Calculated properties

Ni at the Σ5 (001) twist grain boundary in bcc Mo, substituting for Mo 1.3 Å from the boundary plane, one solute atom per 0.99 nm²
functional: DFT-r2SCAN
remark: this method missed its lab check
impurity segregation energy with respect to the substitutional position in bulk Mo (negative = attractive): -0.74 eV